Computed values

A C atom (in CO; bonded to O, and to 3 Rh of the surface) of reacted Cr(CO)6 (split into C4CrO4 (on Rh) and 2 × CO (on Rh)) on pristine rhodium (111) substrate (areal coverage of 1.01 per square nanometer) was studied in PBEsol ΔSCF on r²SCAN+rVV10 geometries (remark: not checked against measurements; other products may be lower), where its C 1s BE shift (adsorbate-free surface WF added, ref. C bound to O and Cr in Cr(CO)₆ gas) equals -2.88 eV.